r2SCAN gives ScZr2 in P6/mmm an elastic shear modulus of 53.9 GPa, a Young's modulus E of 133 GPa, a Poisson's ratio σ of 0.24, a ρ of 5.47 g/cm3, a bulk modulus of elasticity of 84.0 GPa and an A^U of 0.15. r2SCAN+rVV10 predicts that RbLaHgCl6 in P-31c has an E above hull of 101 meV/atom, a cohesive energy of the solid of 3.51 eV atom⁻¹, a ρ of 3.53 g/cm3 and a SOC-corrected formation energy of -1.989 eV atom⁻¹. r2SCAN gives CrNpOS2 in C2/m a 44 component of the elastic stiffness tensor in Voigt notation of 69.4 GPa, a 55 component of the elastic stiffness tensor in Voigt notation of 58.7 GPa, a 66 component of the elastic stiffness tensor in Voigt notation of 68.1 GPa, a 15 component of the elastic stiffness tensor in Voigt notation of -2.6 GPa, a 25 component of the elastic stiffness tensor in Voigt notation of -13.5 GPa and a 35 component of the elastic stiffness tensor in Voigt notation of 0.9 GPa. r2SCAN gives LaPd5As2 in Immm a R at λ = 450 nm of 43 %, a R at λ = 550 nm of 46 %, a R at λ = 633 nm of 48 % and a R at λ = 650 nm of 50 %. r2SCAN predicts that Y8CuGe5 in I-4 has a site-resolved magnetic moment (Cu) of 0.05 μ_B. r2SCAN+rVV10 gives C10H19NO in P21 a number of electrons in occupied 2p states per C atom of 3.0, a centroid of the occupied C 2p PDOS (E_VBM = 0) of -4.11 eV, a number of electrons in occupied 1s states per H atom of 0.7, a centroid of the occupied H 1s PDOS (E_VBM = 0) of -4.60 eV, a number of electrons in occupied 2p states per O atom of 4.7 and a centroid of the occupied O 2p PDOS (E_VBM = 0) of -2.43 eV. r2SCAN predicts that CaMgPt2Al2 in P-3m1 has an average QTAIM atomic volume of Ca of 14.1 Å³, an average QTAIM atomic volume of Mg of 5.5 Å³, an average QTAIM atomic volume of Pt of 37.2 Å³ and an average QTAIM atomic volume of Al of 9.8 Å³. r2SCAN+rVV10 predicts that C16H22O2 in P-1 has a m*h (12° off [10−1]) of 35 m_e. r2SCAN gives ScTi2Al2 in P4/mbm an orbital-resolved DOS at EF for Sc 3d (eV⁻¹ per Sc atom) of 1.16, an orbital-resolved DOS at EF for Ti 3d (eV⁻¹ per Ti atom) of 1.92 and an orbital-resolved DOS at EF for Al 3p (eV⁻¹ per Al atom) of 0.18. r2SCAN+rVV10 predicts that Y8MgS4 in I4/m has an EFG tensor eigenvalue Vzz for Mg of -0.34 ×10²¹ V/m², a ηQ(Mg) of 0.00, a magnitude of the Mg quadrupole coupling constant of 1.62 MHz, a maximum magnesium nuclear quadrupole resonance (NQR) frequency of 0.487 MHz, an EFG tensor eigenvalue Vzz for S of 0.67 ×10²¹ V/m² and a ηQ(S) of 0.14. r2SCAN + spin-orbit coupling gives Rb2CaZnAs2 in Ibam an Eg (r2SCAN+SOC) of 1.33 eV. r2SCAN predicts that Pr2MoC2 in P42/mnm has a B0 of 125 GPa.